First-principles data

r2SCAN meta-GGA gives the 180° domain wall on (11-20) in wurtzite ZnO (the armchair inversion boundary, at -1% biaxial strain across the polar axis) (remark: not checked against measurements) a wall energy of 205.9 mJ/m², a barrier for the whole wall to move one step of 151.2 mJ/m² and a change in polarization across the wall of 178.0 μC/cm².

LDA on r2SCAN+rVV10 geometries gives a 180° domain wall on the (010) plane of Pca2_1 HfO2 (tetragonal mode keeps its sign, polar-layer registry shifted by half a unit cell, lattice strain of 0% in a and +1.5% in b, normal to the polar direction) (remark: not checked against measurements) a wall energy of 375 mJ/m² and a barrier for the whole wall to move one step (with oxygen staying in its cation tetrahedron) of 110.3 mJ/m².

LDA on r2SCAN+rVV10 geometries predicts that the 180° domain wall on (100) in polar orthorhombic (Pca21) Hf0.5Zr0.5O2 (with the tetragonal pattern reversed and the polar layers in register, cations ordered in planes that alternate along b) (remark: not checked against measurements) has a wall energy of 232.1 mJ/m² and a barrier for the whole wall to move one step (with oxygen crossing the cation plane) of 60.5 mJ/m².

LDA on r2SCAN+rVV10 geometries gives a 180° ferroelectric domain wall lying in the (31-40) plane of wurtzite AlN (kinked IDB*, kink spacing 3½ cells, migrating by kink motion, +3% biaxial strain perpendicular to the polar axis) (remark: not checked against measurements) a wall energy of 249.4 mJ/m² and a barrier for the whole wall to move one step of 98.9 mJ/m².

LDA on r2SCAN+rVV10 geometries predicts that a 180° ferroelectric domain wall lying in the (11-20) plane of wurtzite CdS (armchair inversion domain boundary) (remark: not checked against measurements) has a wall energy of 144.1 mJ/m² and a barrier for the whole wall to move one step of 111.8 mJ/m².

r2SCAN on r2SCAN+rVV10 geometries predicts that the 180° domain wall on (10-10) in wurtzite Al0.500Sc0.250Ga0.250N (the zigzag inversion boundary IDB*, one random arrangement of 216 sites) (remark: not checked against measurements) has a wall energy of 204 mJ/m² and a mean barrier for the wall to move one step, held flat of 388 mJ/m².

r2SCAN+rVV10 gives a 180° ferroelectric domain wall lying in the (21-30) plane of wurtzite AgI (stepped IDB* (a kink each 2½ cells), propagating through movement of those kinks) (remark: not checked against measurements; a lower form on the path isn't counted) a wall energy of -9.7 mJ/m².

PBEsol on r2SCAN+rVV10 geometries gives a 180° ferroelectric domain wall lying in the (10-10) plane of wurtzite Al0.667Mg0.167Ti0.167N (zigzag IDB*, single disorder realization, 216 sites) (remark: not checked against measurements) a wall energy of 182 mJ/m² and a mean barrier for the wall to move one step, held flat of 342 mJ/m².

r2SCAN+rVV10 predicts that the 180° domain wall on (100) in tetragonal KNbO3 (at -2% biaxial strain across the polar axis) (remark: not checked against measurements) has a wall energy of 26.2 mJ/m², a change in polarization across the wall of 105.1 μC/cm², an expansion across the wall of 2 pm and a largest Bloch-like polar displacement in the wall of 0.000 Å.

r2SCAN on r2SCAN+rVV10 geometries predicts that a 180° ferroelectric domain wall lying in the (11-20) plane of wurtzite Al0.583Y0.417N (a-plane (armchair) inversion domain boundary, one random occupation of 240 lattice sites) (remark: not checked against measurements) has a wall energy of 152 mJ/m² and a mean barrier for the wall to move one step, held flat of 170 mJ/m².

r2SCAN on r2SCAN+rVV10 geometries predicts that a 180° ferroelectric domain wall lying in the (10-10) plane of wurtzite Ga0.815Sc0.185N (zigzag IDB*, single disorder realization, 216 sites) (remark: not checked against measurements) has a wall energy of 242 mJ/m² and a mean barrier for the wall to move one step, held flat of 430 mJ/m².

PBEsol on r2SCAN+rVV10 geometries gives the 180° domain wall on (10-10) in wurtzite Ga0.685Sc0.315N (the zigzag inversion boundary IDB*, one random arrangement of 216 sites) (remark: not checked against measurements) a wall energy of 195 mJ/m² and a mean barrier for the wall to move one step, held flat of 322 mJ/m².